## a-InGaZnO4 at a low density of 5.24 g/cm³, metal with a share of the trapped electrons at an O vacancy holding one H (charge -1; with two electrons trapped on metals)
HSE06 ΔSCF on r2SCAN geometries results
remark: not checked against measurements; a learned potential made the glass; without the cell's charged background, about 0.2 eV higher per unit of positive charge; some sites may ionize in a larger cell; most sites are probably less stable than at charge +1
Ga 2p XPS binding-energy shift from the element's average in the defect-free film (mean over 7 Ga-occupied sites): -0.57 eV
minimum Ga 2p core-level shift (CLS) across 7 Ga sites, referenced to the mean Ga binding energy in the defect-free film: -0.85 eV
Ga 2p BE shift vs. the defect-free film's Ga mean (highest of 7 sites occupied by Ga): -0.01 eV
Zn 2p XPS binding-energy shift from the element's average in the defect-free film (mean over 8 Zn-occupied sites): 0.01 eV
minimum Zn 2p core-level shift (CLS) across 8 Zn sites, referenced to the mean Zn binding energy in the defect-free film: -0.49 eV
Zn 2p BE shift vs. the defect-free film's Zn mean (highest of 8 sites occupied by Zn): 0.61 eV